DFT results

At the r2SCAN meta-GGA level, tetragonal Sc₄PdPt₃ (#123) shows a lightness (L*) of 76, a color coordinate a* of -5, a b* (CIELAB color) of 40 and a CIE 1976 a,b chroma of 40.

According to r2SCAN meta-GGA, hexagonal Ti₂GaN (#194) has a lightness (L*) of 79, a color coordinate a* of -4, a b* (CIELAB color) of 2 and a CIE 1976 a,b chroma of 4.